First-principles data

When a Zn atom (neighbours O at 1.93, 1.95, 1.96 and 1.99 Å; nearest metal Zn at 2.99 Å; 4.02 Å from the defect) at interstitial H (charge 0; as H on metal; nearest metals Zn at 1.8 Å, Ga at 2.6 Å, Zn at 2.8 Å, In at 2.8 Å and In at 3.1 Å) in a-In–Ga–Zn–O with cation ratio In:Ga:Zn = 4:2:3 is calculated with HSE06 on r2SCAN geometries (remark: a learned potential made the glass; the structure isn't a minimum in HSE06; this form is never the stable one in HSE06), the net s spin on the atom (in its PAW sphere) is 0.000 electrons, the net p spin on the atom (in its PAW sphere) is 0.003 electrons and the net d spin on the atom (in its PAW sphere) is 0.004 electrons.
When the equilibrium in water between reactants [Si(C$_{2}$H$_{4}$NO$_{2}$)(OH)$_{4}$]⁻ + C$_{2}$H$_{5}$NO$_{2}$ and products [Si(C$_{2}$H$_{4}$NO$_{2}$)$_{2}$(OH)$_{3}$]⁻ + H$_{2}$O (ligand, in any protonation state: glycinate) is calculated with r2SCAN-D4/SMD//B3LYP-D4 with no outer waters (remark: not checked against measurements, and ωB97M-V/SMD's mean absolute error on binding constants is 8.1 log units), the log10 of the equilibrium constant at 25 °C is -4.2.